First-principles data

LaSr2SbO6 in P21/c | r²SCAN+U, at the ground state's structure | estimated energy of the trivalent cerium 5d state below the bottom of the conduction band 0.06 eV